Calculated properties

We ran PBEsol on the (010) Cs2WO2F4 surface in C2/m (film thickness 9.2 Å) and found that its ionization potential (IP) is 5.79 eV.
We ran HSE06+D3 on an atomically thin sheet of WMoSSe3 in P21/m (1 monolayer) (remark: doubtful) and found that its ionization potential (IP) is 5.90 eV.